| compound | case | functional | remark | result |
|---|---|---|---|---|
| amorphous In2O3 | O atom (bonded to 4 In at 2.09 to 2.31 Å), quenched, defect-free, sample ID 7 | LAK on r²SCAN geometries | such values missed their lab check; a learned potential made the glass | ¹⁷O QCC (C_Q) 2.94 MHz |
| amorphous Ga-Zn oxide (Ga:Zn = 1:1) | O atom (bonded to 2 Ga and 1 Zn at 1.83 to 2.01 Å), defect-free, quenched sample 8 | LAK on r²SCAN geometries | such values missed their lab check; a learned potential made the glass | ¹⁷O QCC (C_Q) 4.91 MHz |
| amorphous Ga-Zn oxide (Ga:Zn = 5:1) | O atom (bonded to 2 Ga and 1 Zn; 3.95 Å from the defect) at interstitial H (charge -1; as H on metal; nearest metals Ga at 1.6 Å, Ga at 2.7 Å, Ga at 3.2 Å, Ga at 3.2 Å and Zn at 3.4 Å) | LAK on r²SCAN geometries | such values missed their lab check; a learned potential made the glass; usually not the lowest form at this charge; includes a lasting rearrangement of the glass | ¹⁷O QCC (C_Q) 5.22 MHz |
| amorphous In-Ga-Zn oxide (In:Ga:Zn = 4:1:1) | O atom (bonded to 3 In and 1 Zn at 2.07 to 2.48 Å), defect-free, quenched sample 6 | r²SCAN with semicore states | such values missed their lab check; a learned potential made the glass | ¹⁷O QCC (C_Q) -3.36 MHz |
| a-In-Zn-O (cation ratio In:Zn = 1:5) | O atom (bonded to 4 Zn; 2.55 Å from the defect) at an O vacancy (charge +2; the missing O was bonded to 1 In and 3 Zn; nearest metals Zn at 2.4 Å, Zn at 2.5 Å, Zn at 2.7 Å, Zn at 3.1 Å and In at 3.1 Å) | LAK on r²SCAN geometries | such values missed their lab check; a learned potential made the glass; includes a lasting rearrangement of the glass | ¹⁷O QCC (C_Q) -2.08 MHz |
| a-In-Ga-O (cation ratio In:Ga = 2:1) | O atom (bonded to 3 In and 1 Ga; 2.85 Å from the defect) at an O vacancy holding one H (charge +1; as H on metal; the missing O was bonded to 1 In and 2 Ga; nearest metals Ga at 1.8 Å, Ga at 2.0 Å, In at 2.6 Å, In at 3.3 Å and In at 3.3 Å) | LAK on r²SCAN geometries | such values missed their lab check; a learned potential made the glass | ¹⁷O QCC (C_Q) 2.09 MHz |
| a-In–Ga–Zn–O with cation ratio In:Ga:Zn = 1:2:1 | O atom (bonded to 2 Ga and 1 Zn; 2.53 Å from the defect) at an O vacancy holding one H (charge -1; as H on metal; the missing O was bonded to 2 Ga and 1 Zn; nearest metals Ga at 1.4 Å, Ga at 2.1 Å, Zn at 2.6 Å, Ga at 2.9 Å and Ga at 3.1 Å) | r2SCAN | such values missed their lab check; a learned potential made the glass; it may ionize in a larger cell; metals trap two of the electrons, and in HSE06 such forms are almost never as stable as charge +1 | ¹⁷O QCC (C_Q) 5.05 MHz; asymmetry parameter of the nuclear quadrupole interaction 0.72 |
| amorphous In-Ga-Zn oxide (In:Ga:Zn = 3:2:1) | O atom (bonded to 2 In and 1 Ga; 2.82 Å from the defect) at interstitial H (charge -1; as H on metal; nearest metals Zn at 1.7 Å, In at 1.8 Å, In at 2.6 Å, In at 3.3 Å and Ga at 3.7 Å) | LAK on r²SCAN geometries | such values missed their lab check; a learned potential made the glass; usually not the lowest form at this charge | ¹⁷O QCC (C_Q) 4.46 MHz |
| a-In-Ga-O (cation ratio In:Ga = 1:2) | O atom (bonded to 1 In and 2 Ga at 1.80 to 2.05 Å), quenched, defect-free, sample ID 8 | r²SCAN with semicore states | such values missed their lab check; a learned potential made the glass | ¹⁷O QCC (C_Q) 5.48 MHz |
| amorphous In-Ga oxide (In:Ga = 3:1) | O atom (bonded to 3 In and 1 Ga; to 4 In without the defect; 2.54 Å from the defect) at interstitial H (charge -1; as H on metal; nearest metals In at 1.8 Å, In at 1.9 Å, Ga at 2.8 Å, In at 3.1 Å and In at 3.4 Å) | r2SCAN | such values missed their lab check; a learned potential made the glass; usually not the lowest form at this charge | ¹⁷O QCC (C_Q) -3.54 MHz; asymmetry parameter of the nuclear quadrupole interaction 0.54 |
| a-In-Zn-O (cation ratio In:Zn = 1:1) | O atom (bonded to 3 In and 2 Zn; 3.33 Å from the defect) at an O vacancy holding two H (charge 0; as two H on metals; the missing O was bonded to 3 In; nearest metals In at 1.9 Å, In at 2.3 Å, In at 2.4 Å, Zn at 3.2 Å and Zn at 3.3 Å) | r2SCAN | such values missed their lab check; a learned potential made the glass; includes a lasting rearrangement of the glass; the sign means little, as η is near 1 | ¹⁷O QCC (C_Q) 0.73 MHz; asymmetry parameter of the nuclear quadrupole interaction 0.92 |
| a-In-Zn-O (cation ratio In:Zn = 5:1) | O atom (bonded to 4 In; 3.15 Å from the defect) at an O vacancy (charge +2; the missing O was bonded to 3 In; nearest metals In at 2.1 Å, In at 2.1 Å, In at 2.7 Å, Zn at 3.0 Å and In at 3.8 Å) | HSE06 on r²SCAN geometries | such values missed their lab check; a learned potential made the glass | ¹⁷O QCC (C_Q) 3.61 MHz |
| a-Ga-Zn-O (cation ratio Ga:Zn = 1:2) | O atom (bonded to 1 Ga and 3 Zn; 3.32 Å from the defect) at interstitial H (charge -1; as a hydroxyl; nearest metals Ga at 2.3 Å, Zn at 2.4 Å, Zn at 2.6 Å, Zn at 2.7 Å and Zn at 3.0 Å) | HSE06 on r²SCAN geometries | such values missed their lab check; a learned potential made the glass; metals trap two of the electrons, and in HSE06 such forms are almost never as stable as charge +1; includes a lasting rearrangement of the glass | ¹⁷O QCC (C_Q) -1.83 MHz |
| a-In-Ga-O (cation ratio In:Ga = 1:1) | O atom (bonded to 4 In; to 5 In without the defect; 3.68 Å from the defect) at an O vacancy holding one H (charge -1; as H on metal; the missing O was bonded to 3 In and 1 Ga; nearest metals Ga at 1.9 Å, In at 2.4 Å, In at 2.6 Å, In at 2.7 Å and In at 3.1 Å) | HSE06 on r²SCAN geometries | such values missed their lab check; a learned potential made the glass; it may ionize in a larger cell; metals trap two of the electrons, and in HSE06 such forms are almost never as stable as charge +1; includes a lasting rearrangement of the glass | ¹⁷O QCC (C_Q) 1.79 MHz |
| a-Ga-Zn-O (cation ratio Ga:Zn = 1:5) | O atom (bonded to 3 Zn at 1.87 to 1.93 Å), quenched, defect-free, sample ID 5 | LAK on r²SCAN geometries | such values missed their lab check; a learned potential made the glass | ¹⁷O QCC (C_Q) 2.48 MHz |
| amorphous In-Ga-Zn oxide (In:Ga:Zn = 1:4:1) | O atom (bonded to 2 Ga and 1 Zn at 1.83 to 1.90 Å), defect-free, quenched sample 6 | r²SCAN with semicore states | such values missed their lab check; a learned potential made the glass | ¹⁷O QCC (C_Q) 5.03 MHz |